PBEsol predicts that In₂Ag₃Bi₂ (space group C2/m, monoclinic) has an electronic DOS in a window of about ±0.2 eV centered on the Fermi energy of 0.401 states/eV per atom.

SCAN gives Pb₂CGe (space group P6₃mc, hexagonal) an electronic DOS in a window of about ±0.2 eV centered on the Fermi energy of 0.378 states/eV per atom.

PBE predicts that Cs₂AuTlI₆ (space group P4/mmm, tetragonal) (at 4 gigapascals) (remark: doubtful) has an electronic DOS in a window of about ±0.2 eV centered on the Fermi energy of 0.204 states/eV per atom.

vdW-DF-C09 predicts that Zr₄WC₅ (space group R3̄m, rhombohedral) (under biaxial strain of +1% in the (0001) plane) has an electronic DOS in a window of about ±0.2 eV centered on the Fermi energy of 0.246 states/eV per atom, an E_strain of 4.353 meV/atom and an avg. in-plane stress (+ = tension) of 5.349 GPa.